Simulation summary

Calculations on Pt2HfS4Se2 (P-3m1, trigonal) with rVV10 (remark: without LO-TO splitting) yield a highest phonon wavenumber at q = 0 (without LO–TO splitting) of 314 cm⁻¹. Calculations on In4Si3GeO14 (Pm, monoclinic) with GGA-PBEsol (remark: without LO-TO splitting) yield a highest phonon wavenumber at q = 0 (without LO–TO splitting) of 1036 cm⁻¹. Calculations on K3AgCl4 (Cmmm) with GGA-PBEsol (remark: without LO-TO splitting) yield a highest phonon wavenumber at q = 0 (without LO–TO splitting) of 202 cm⁻¹. With GGA-PBEsol, we obtain for Ga2ZrHf5N2 (Amm2, orthorhombic) (using the ZrV5Ga2N2 cell parameters) (remark: without LO-TO splitting) a highest phonon wavenumber at q = 0 (without LO–TO splitting) of 770 cm⁻¹. With r²SCAN, we obtain for Al2Ga3InP6 (P3m1, trigonal) (remark: without LO-TO splitting) a highest phonon wavenumber at q = 0 (without LO–TO splitting) of 462 cm⁻¹. With r²SCAN, we obtain for In4N3P (Pm) (remark: without LO-TO splitting) a highest phonon wavenumber at q = 0 (without LO–TO splitting) of 544 cm⁻¹. With PET-OMat-S (machine-learned potential), we obtain for PtScY (P4/nmm, tetragonal) (remark: without LO-TO splitting) a highest phonon wavenumber at q = 0 (without LO–TO splitting) of 262 cm⁻¹. Calculations on MgAl2SnO6 (R3) (+1.5% biaxial strain in the (0001) plane) with GGA-PBEsol (remark: without LO-TO splitting) yield a highest phonon wavenumber at q = 0 (without LO–TO splitting) of 667 cm⁻¹.